Computed values

crystal  space group  method  remark  result
silicon–a-Nb0.6Hf0.4O2.3 interface  -  r2SCAN with hybrid band edges  a learned potential made the glass; this method failed its lab check  electron barrier 0.20 eV
CoPt6Cu intermetallic  Fm-3m  DFT (r2SCAN)  -  electrons per atom (filled shells, Co 3d) 7.5; band centre from the Fermi level (filled shells, Co 3d) -2.81 eV; electrons per atom (filled shells, Pt 5d) 9.0; band centre from the Fermi level (filled shells, Pt 5d) -3.53 eV; electrons per atom (filled shells, Cu 3d) 9.7; band centre from the Fermi level (filled shells, Cu 3d) -2.20 eV